When a surface Mo atom (bonded to H and 10 Mo, and to C of the adsorbate; 0.1 Å above the adsorbate-free surface's top heavy atom) beside intact adsorbed AlHMe2 on clean (110) surface of molybdenum (surface coverage 0.89 nm⁻²) is calculated with r2SCAN on r2SCAN+rVV10 geometries (remark: partly dissociated, with a bond stretched by over 18%; at best metastable, as a reacted form is lower), the initial-state Bader charge of Mo (no core hole) is 0.12 e and the Bader charge of Mo with the core hole (hole charge included) is -0.32 e.
When the reaction Si-O + HCl → Si-Cl + H-O of one molecule with one Si-O bond in normal-density amorphous SiO₂ generated by bond switching (on average for 3 bonds taken as representative) is calculated with rev-vdW-DF2 on r2SCAN+rVV10 geometries (remark: barely checked against measurements; the glass is a bond-switching model; probably about 0.2 eV too low, to judge by coupled cluster on molecules; at some sites the attacked bond doesn't fully break), the saddle-point energy (isolated molecule + pristine glass taken as zero) is 1.82 eV and the transition-state energy above the molecule's lowest state beside the bond is 1.76 eV.
We ran rev-vdW-DF2 on WSSe (S-W-Se upward) sliding atop WSSe (Se-W-S upward) from AbA BcB to AbA CaC stacking (ε_biaxial = +4%, registry given bottom first, anions in caps) (remark: not checked against measurements) and found that its a (fixed at the monolayer value for the given strain) is 3.363 Å, its electrostatic potential step change (top − bottom, in vacuum) is 167.8 mV, its half the magnitude of the change in 2D out-of-plane polarization on switching is 0.743 pC/m, its 2D elastic stiffness constant C11 of the monolayer is 101.8 N/m and its 2D elastic stiffness constant C12 of the monolayer is 20.6 N/m.
When an In atom (bonded to 7 O at 2.10 to 2.62 Å) in amorphous In-Ga-Zn-O (In:Ga:Zn = 4:1:1) (melt-quench model no. 6, without defects) is calculated with r2SCAN with semicore states (remark: such values missed their lab check, which had only other elements; a learned potential made the glass), the ¹¹⁵In quadrupolar coupling constant C_Q is 195 MHz.
We ran HSE06 on vanadium (V, which isn't a vacancy) on B's site in BN [F-43m] (charge +1, spin 1/2, about D2d symmetry, nucleus: B with 4 N at 1.55 to 1.57 Å, 4.44 Å from the atom with the most spin, mean of 8 alike) (remark: in a test radical the isotropic part was over 25% off the all-electron value) and found that its isotropic component of the boron-11 hyperfine interaction is 0.27 MHz and its A_dip(¹¹B) (A∥ = A_iso + 2A_dip) is 0.28 MHz.
We ran PBEsol on HSE06 geometries on the complex formed by In replacing Sn and Nb replacing Sn in rutile tin dioxide [P4₂/mnm] (charge +1, spin 1/2, about Cs symmetry, nucleus: In with 6 O at 2.09 to 2.28 Å, part of the defect, 2.28 Å from the atom with the most spin) (remark: the isotropic part lacks core polarization) and found that its isotropic hyperfine coupling constant a_iso for ¹¹⁵In is -55.3 MHz and its axial component of the ¹¹⁵In hyperfine tensor, (A∥ − a_iso)/2 is -1.19 MHz.
We ran PBEsol ΔSCF on r2SCAN+rVV10 geometries on a C atom (in C2H5; bonded to 3 H and C) of reacted ZnEt2 (split into C2H5Zn (on C and Si) and C2H5 (on Si)) on clean 4H-SiC(112̄0) surface (surface coverage 0.93 nm⁻²) (remark: not checked against measurements; other products may be lower) and found that its shift in C 1s core-electron binding energy from that of C bonded to 3 H and C in gas-phase ZnEt2 is -0.20 eV.
When the complex formed by C replacing O and an O vacancy in ferroelectric orthorhombic hafnium oxide (charge +3, spin 1/2, on the O site with 3 Hf at a mean 2.10 Å and the O site with 4 Hf at a mean 2.18 Å, about C1 symmetry, nucleus: O with 3 Hf at 2.03 to 2.14 Å, 2.66 Å from the atom with the most spin) is calculated with DD-PBE0 on HSE06 geometries (remark: the electron may be partly the host's own), the isotropic hyperfine interaction with the oxygen-17 nucleus is -15.7 MHz, the anisotropic part b of the ¹⁷O hyperfine interaction (A∥ = a_iso + 2b) is -5.37 MHz, the ¹⁷O nuclear quadrupole coupling e²Qq/h is 1.92 MHz and the atomic spin population (Voronoi partitioning) is 0.038 electrons.
We ran RPBE//rev-vdW-DF2 on the Mo₃Si(110) surface reaction SiCl₂* → SiCl* + Cl* (Si-terminated slab, 14.8 at./nm² of preadsorbed Si) (A = 1.35 nm²) (remark: the layer has a lower arrangement that the search missed) and found that its transition-state energy relative to the gas-phase reactant is -0.49 eV and its transition-state energy relative to that on the clean surface, both referenced to the gas phase is 0.86 eV.
When the reaction O-Ti(OiPr)3* + H2O → O-Ti(OH)(OiPr)2* + iPrOH (co-reactant's ligand exchange; following O-H* + Ti(OiPr)4 → O-Ti(OiPr)3* + iPrOH; the grafted Ti is bonded to two O of the surface) on hydroxylated m-ZrO₂(1̄11) slab carrying 4.5 bridging OH groups per square nanometre (simulation cell of area 1.33 nm²) is calculated with r2SCAN+rVV10 (remark: not checked against measurements), the ΔE_ads of the pre-reaction complex (negative when bound) is -0.61 eV, the net energy change from isolated reactants to isolated products is 0.29 eV, the reaction energy from separated reactants to separated products at the most favorable site found is 0.19 eV, the energy change on going from infinitely separated reactants to surface-bound products, before any desorb is 0.05 eV and the desorption energy of the gas-phase product is 0.23 eV.
When the complex formed by Fe replacing Y and an Y vacancy in cubic yttrium oxide [Ia3̄] (in the energetically most favorable arrangement on its migration route) is calculated with PBEsol (remark: a rival form or path lies close; not checked against measurements), the relaxation volume ΔV_rel of the -3 charge state, Fermi energy at the valence band edge is 4.5 Å^3 and the defect relaxation volume in charge state -3 at EF = E_CBM is -7.8 Å^3.
We ran harmonic transition-state theory on optB88-vdW//rev-vdW-DF2 on the reaction Rh(acac)(cod)* → Rh(cyclo[CCH2CH2CHCHCH2CH2CH])(acac)* + H* on Rh(211) precovered with 4.5 Si per nm² (1.78 nm² cell, acac: acetylacetonate, cod: 1,5-cyclooctadiene) (remark: the same calculation in rev-vdW-DF2 missed its lab check on clean surfaces' barriers; may be too fast, as any rise to the separated fragments isn't counted) and found that its log10(kf/s⁻¹) at 200 °C is 7.6, its log10(kf/s⁻¹) at 300 °C is 8.6, its log10(kf/s⁻¹) at 400 °C is 9.4 and its base-10 logarithm of the reactive sticking coefficient at 300 °C is 0.0.
When a surface N atom (bonded to H and 2 Si; 0.3 Å below the adsorbate-free surface's top heavy atom) beside reacted Pt(MeCp)Me3 (split into C9H15Pt (on N and Si) and H (on N)) on clean β-Si₃N₄(0001) surface (surface coverage 0.67 nm⁻²) is calculated with r2SCAN ΔSCF on r2SCAN+rVV10 geometries (remark: its lab check passed, but had no case like this; the surface is metastable, as it has a lower form; other products may be lower), the N 1s BE (vs. E_vac of the adsorbate-free surface, one-point calibration to experiment) is 403.55 eV, the N 1s core-level shift with respect to the substrate line is 0.92 eV, the N 1s CLS in the initial-state approximation, relative to the substrate peak is 0.44 eV and the relaxation contribution to the N 1s chemical shift with respect to the substrate peak is 0.48 eV.
When an isolated [0001] nanowire with a diameter of 0.87 nm, made of tantalum disilicide [P6₂22] (27 atoms per unit cell, composition Ta₉Si₁₈, T = 300 K, transport along the wire axis) is calculated with r2SCAN (remark: not checked against measurements; partly reconstructed from the ideal cut; magnetic here, unlike the bulk, perhaps spuriously), the ballistic Landauer conductance is 1.55 G₀, the ballistic conductance normalised to cross-sectional area is 0.201 ×10¹⁵ S/m², the ballistic conductance per area normalized to the bulk value is 0.604, the conductivity normalised by its bulk value at the same constant τ is 0.215 and the relative contribution of the majority spin channel to the total ballistic conductance is 43 %.
When the reaction Co(iPr-dad)2* → Co(iPr-dad)* + iPr-dad* on Co/Si-terminated CoSi(100) precovered with 3.8 I per nm² (1.56 nm² cell, iPr-dad: 1,4-diisopropyl-1,4-diazabutadiene) is calculated with RPBE//rev-vdW-DF2 (remark: the barrier may be too high, as the path starts above the reactants' lowest state; the search may have missed a lower arrangement of the layer; a lower path may have been missed; any barrier to entering the layer is left out; DFT didn't follow the whole path), the transition-state energy relative to the gas-phase reactant is 2.89 eV.
We ran HSE06-D3(BJ)//r2SCAN+rVV10 on the reaction Mg(C5H5)2(g) + H* → MgC5H5* + C5H6(g) (exchange with a surface group; the molecule's C atom bonds to the surface group's H atom, and the rest of the molecule stays on the surface) at a surface P atom on GaP(001) 2×2 surface under H coverage (1 H atom per dimer, A_cell = 1.18 nm²) (remark: not checked against measurements) and found that its E(separated products) − E(separated reactants) is -0.04 eV, its reaction energy excluding product desorption (separated reactants to adsorbed products) is -0.38 eV and its desorption energy of the gaseous product is 0.33 eV.
When the aqueous cleavage of the Hf-O bond of Hf(OH)3-OHf(OH)3 (a cluster model of HfO2) by acid hydrolysis with H3O⁺ (2 further explicit waters, etchant at 1 mol/L, hydrolysis) is calculated with PBE0-D3(BJ)/SMD//B3LYP-D4 (remark: this method missed its lab check; the change with temperature is unreliable; the metal has fewer neighbors than in many solids, so may react far more easily than its film; the metal may hold too few waters; ωB97M-V's barriers on metals are below measured ones; forms with a further bridge, which can be much lower, were left out), the log10(k_Eyring/s⁻¹) per bond at 80 °C with 1 mol/L etchant is 5.6 and the log10(k_Eyring/s⁻¹) per bond at 160 °C with 1 mol/L etchant is 7.0.
When N on O's site next to Na on Zn's site in wurtzite ZnO [P63mc] (charge +2, spin 1, about C1 symmetry, nucleus: O with 4 Zn at 1.93 to 1.98 Å, 3.15 Å from the atom with the most spin) is calculated with HSE06, the isotropic hyperfine interaction with the oxygen-17 nucleus is -3.70 MHz, the anisotropic part b of the ¹⁷O hyperfine interaction (A∥ = a_iso + 2b) is -1.47 MHz, the ¹⁷O nuclear quadrupole coupling e²Qq/h is -0.52 MHz, the η_EFG is 0.11, the atomic spin population (Voronoi partitioning) is 0.015 electrons and the PAW-sphere s spin population of the atom is 0.001 electrons.
We ran r2SCAN on HSE06 geometries on the complex formed by As replacing Ge and As replacing Ge in rutile germanium dioxide [P4₂/mnm] (charge +1, spin 1/2, about C2v symmetry, nucleus: O with 2 As at 1.81 to 2.01 Å and 1 Ge at 1.95 Å, 2.01 Å from the atom with the most spin, mean of 2 alike) (remark: this charge is never the stable one; in a test radical the isotropic part was over 25% off the all-electron value) and found that its isotropic hyperfine interaction with the oxygen-17 nucleus is -120 MHz and its anisotropic part b of the ¹⁷O hyperfine interaction (A∥ = a_iso + 2b) is -13.3 MHz.
When Rh(Me-amd)(CO)₂ + O → Rh(CH₃NC(CH₃)NCH₂)(CO)₂ + OH in the gas phase (Me-amd: N,N'-dimethylacetamidinate) is calculated with r2SCAN-D4//ωB97X-D3(BJ) (remark: the same calculation in ωB97M-V missed its lab check on transition metals' reaction enthalpies), the heat of reaction ΔH at 298 K is -95.9 kJ mol⁻¹.
We ran harmonic transition-state theory on optB88-vdW//rev-vdW-DF2 on the reaction Ir(C2H4)2(Cp)* → Ir(C2H4)2* + (Cp)* on Ir(111) precovered with 1.9 (Cp) per nm² (A = 1.61 nm²) (remark: the same calculation in rev-vdW-DF2 missed its lab check on clean surfaces' barriers; the layer has a lower arrangement that the search missed; the path may rise further; any barrier to entering the layer is left out; only an estimate, as no saddle converged; may be too fast, as any rise to the separated fragments isn't counted) and found that its log10 γ (reaction probability per gas-phase collision with the surface, no blocking by the layer, 300 °C) is -2.7.
When the band of the rock of GeH2 bonded to Ge and Si (mixed with the rock of GeH3 bonded to Ge; one mode per cell) at the reacting site after the step Ge2H6(g) → Ge2H5* + H* (at two bonded surface atoms (bare Si and bare Si)) on otherwise H-passivated (110) surface of Si (simulation cell of 1.3 nm²) is calculated with PBEsol (remark: not checked against measurements; the product may have lower forms; less sure, as it couples to atoms that were held), the out-of-plane IR intensity per cell is 0.1 km/mol.
We ran RPBE//rev-vdW-DF2 on the reaction RuCp2* → Ru(Cp)* + (Cp)* on Ru(10-15) precovered with 8.9 NH per nm² (1.69 nm² cell) (remark: it binds differently on the clean surface) and found that its transition-state energy relative to that on the clean surface, both referenced to the gas phase is 4.42 eV.
When a surface Si atom (bonded to 2 Si and 3 Ti, and to S of the adsorbate; 0.1 Å below the adsorbate-free surface's top heavy atom) beside reacted SOCl2 (split into S (on Si and Ti), O (on Si and Ti) and 2 × Cl (on Ti)) on bare C54-phase TiSi₂(001) (surface coverage 0.64 nm⁻²) is calculated with r2SCAN ΔSCF on r2SCAN+rVV10 geometries (remark: its lab check passed, but had no case like this; the thin slab distorts; the surface is metastable, as it has a lower form; other products may be lower), the EB(Si 2p3/2) (EF = 0, calibrated to one experimental line) is 99.66 eV, the Si 2p3/2 core-level shift with respect to the substrate line is 0.68 eV, the Si 2p3/2 CLS in the initial-state approximation, relative to the substrate peak is 0.71 eV and the relaxation contribution to the Si 2p3/2 chemical shift with respect to the substrate peak is -0.03 eV.
We ran HSE06 on interstitial H near the interface of amorphous Al2O3 on amorphous Si3N4 (4.0 Å into the amorphous Si3N4 from interface 2, bonded to 1 N at charge +1, bonded to 1 N at charge -1, Fermi level at the VBM of amorphous Si3N4, against H2 molecules) (remark: one site in one model; the H stays a proton, with its electrons on the stack's own atoms; not checked against measurements) and found that its ΔHf (q = 0) is 2.09 eV and its ΔHf (q = -1) is 2.57 eV.
When a Ga atom (with a share of the trapped electrons; neighbours O at 1.85, 1.89 and 1.95 Å; nearest metal In at 2.53 Å; 4.82 Å from the defect) at interstitial H (charge -1; as a hydroxyl; nearest metals Ga at 2.2 Å, Ga at 2.4 Å, In at 2.7 Å, In at 3.0 Å and Ga at 3.2 Å) in amorphous In-Ga-O with In:Ga = 1:5 is calculated with r2SCAN (remark: not checked against measurements; a learned potential made the glass; metals trap two of the electrons, and in HSE06 such forms are almost never as stable as charge +1; includes a lasting rearrangement of the glass; without the cell's charged background, about 0.2 eV higher per unit of positive charge; with the core hole its sign may differ), the Ga 1s binding energy shift in the initial-state approximation, relative to the Ga mean in the pristine film is 0.13 eV and the initial-state chemical shift of the Ga 1s XPS binding energy from the same atom's defect-free value is 0.12 eV.
We ran PBEsol ΔSCF on r2SCAN+rVV10 geometries on an Al atom (in C2H6Al; bonded to 2 C, and to Al of the surface) of the adsorbed product of the step AlMe3 → AlMe2* + Me* on clean (111) surface of aluminum (surface coverage 0.91 nm⁻²) (remark: not checked against measurements; the product may have lower forms) and found that its core-level Al 2p3/2 binding-energy shift (relative to Al bonded to 3 C in gaseous AlMe3, after adding the adsorbate-free surface's work function) is -2.66 eV.
We ran RPBE on interfacial Ar at coincident Mo(001)/TiN(001) (one impurity atom per 0.79 nm², near-coincidence match of 8:9 surface cells, in-plane rotation 45°, misfit accommodated by straining TiN -0.7% and -0.7%) (remark: not checked against measurements; an idealized interface, with no sites tried inside the TiN) and found that its E_seg at the most favorable segregation site, relative to a substitutional site in bulk Mo (negative if bound) is -3.69 eV.
We ran r2SCAN on HSE06 geometries on the complex formed by Mg replacing Ga and an interstitial H atom in cubic gallium arsenide (charge -1, spin 1/2, about Cs symmetry, nucleus: Mg with 1 H at 2.08 Å and 4 As at 2.53 to 2.58 Å, part of the defect, 2.08 Å from the atom with the most spin) (remark: this charge is never the stable one; not fully relaxed) and found that its ²⁵Mg quadrupolar coupling constant CQ is 4.30 MHz and its atomic spin population (Voronoi partitioning) is 0.029 electrons.
When the etch step *Al + *NH2 + HF(g) → *Al-F + NH3(g) (HF turning NH2 into NH3; once the site has reacted with 1 HF) on AlN(10-10), with one F on each top Al and one H on each top N (0.93 nm² cell) is calculated with r2SCAN+rVV10 (remark: the saddle covers only a later part of the step), the ΔE_ZPE, adsorbed reactant to TS is -0.06 eV and the transition-state ZPVE relative to that of the separated reactants is 0.02 eV.
We ran ωB97M-V/C-PCM//B3LYP-D4 on the aqueous cleavage of the Si-O bond of Si(OSiH3)(OH)2-OSiH3 (a cluster model of SiO2) by H3PO4 (3 further explicit waters, etchant at 1 mol/L, associative path) (remark: this method missed its lab check) and found that its first transition-state free energy with respect to infinitely separated reactants (silicon–oxygen bond formation and hydrogen transfer, 25 °C) is 46.2 kJ mol⁻¹ and its Gibbs energy change from the separated reactants to the first intermediate (adduct) at 25 °C is 40.3 kJ mol⁻¹.
When P-site Se at the 90° In-core Shockley partial in indium phosphide [F4̄3m] (Burgers vector 1/6⟨112⟩, line along ⟨110⟩, glide plane (111), core structure: glide set, with the double-period reconstruction, one defect per 16.7 Å of line) is calculated with r2SCAN (remark: this method missed its lab check in Si; includes the potential of a charged line, which depends on the cell), the dislocation binding energy of the defect with charge +1, positive if attractive is 0.51 eV.